- trigonal intermetallic Mg3RhCu2 (P-3m1, #164), neutral O_i, 36-atom cell: PBEsol electronic DOS in a window of about ±0.4 eV centered on the Fermi energy 0.380 states/eV per atom
- rhombohedral intermetallic Ca3Ir2Ga (R-3c, #167), Si_Ga, 1 in 4: r²SCAN+SOC electronic DOS in a window of about ±0.4 eV centered on the Fermi energy 0.504 states/eV per atom